With LDA, we obtain for ZnCd2F2Br4 (P4/mmm) (remark: doubtful) a hole effective mass m_h* harmonically averaged over directions of 1.062 m_e.
With PBEsol, we obtain for Hf3ZrO8 (P-4m2) (remark: doubtful) a hole effective mass m_h* harmonically averaged over directions of 1.256 m_e.
Calculations on KBiTe2 (R-3m) (+1.6% biaxial strain in the (0001) plane, other dimensions held) with PBE (remark: doubtful) yield a hole effective mass m_h* harmonically averaged over directions of 1.438 m_e.
Calculations on Mo4S5Se3 (P3m1) with PBE+D3(BJ) yield a hole effective mass m_h* harmonically averaged over directions of 0.948 m_e.
With PBEsol, we obtain for half-Heusler LiZnP a hole effective mass m_h* harmonically averaged over directions of 0.220 m_e.
With PBEsol, we obtain for ZrSi3O8 (P3) (at 1.5 GPa) (remark: doubtful) a hole effective mass m_h* harmonically averaged over directions of 2.428 m_e.
With LDA, we obtain for SnSiO4 (C2) (under uniaxial strain of +1.6% in the [010] direction, other dimensions fixed) (remark: doubtful) a hole effective mass m_h* harmonically averaged over directions of 4.767 m_e.
With LDA, we obtain for MgZn5O6 (Cm) (-1.6% biaxial strain in the (001) plane) a hole effective mass m_h* harmonically averaged over directions of 0.564 m_e, a total energy per atom referenced to zero strain of 3.308 meV per atom and a half-trace of the in-plane stress tensor (compression negative) of -2.917 GPa.
Calculations on SnGeO4 (P321) (under an applied pressure of 2 GPa) with PBEsol yield a hole effective mass m_h* harmonically averaged over directions of 1.150 m_e.
With PBEsol, we obtain for Cs2CdSeSO6 (R3m) (remark: doubtful) a hole effective mass m_h* harmonically averaged over directions of 6.469 m_e.
With PBE, we obtain for Mg4GeSiO8 (F-43m) (remark: doubtful) a hole effective mass m_h* harmonically averaged over directions of 2.232 m_e.
With PBE, we obtain for β-Si3N4 (uniaxially strained by +1.6% along [0001]) a hole effective mass m_h* harmonically averaged over directions of 1.006 m_e, a total energy per atom referenced to zero strain of 3.990 meV per atom and an axial stress under uniaxial loading (tensile positive) of 7.482 GPa.
With PBE, we obtain for MgGaAlO4 (Imma) (+2% (001) biaxial strain, out-of-plane dimension fixed) a hole effective mass m_h* harmonically averaged over directions of 1.701 m_e, a total energy per atom referenced to zero strain of 8.659 meV per atom and a half-trace of the in-plane stress tensor (compression negative) of 6.856 GPa.
With rSCAN, we obtain for Ga2Al2P3As (Pm) (+3.6% (100) biaxial strain, out-of-plane dimension fixed) a hole effective mass m_h* harmonically averaged over directions of 0.254 m_e, a total energy per atom referenced to zero strain of 34.03 meV per atom and a half-trace of the in-plane stress tensor (compression negative) of 6.692 GPa.
With PBE+U, we obtain for tetragonal PbTiO3 (P4mm) (biaxially strained by +1.6% in the (110) plane) a hole effective mass m_h* harmonically averaged over directions of 0.603 m_e, a total energy per atom referenced to zero strain of 2.866 meV per atom and a half-trace of the in-plane stress tensor (compression negative) of 2.405 GPa.
Calculations on Rb2KInF6 (Fm-3m) (+3.6% (001) biaxial strain, out-of-plane dimension fixed) with PBE (remark: doubtful) yield a hole effective mass m_h* harmonically averaged over directions of 2.589 m_e.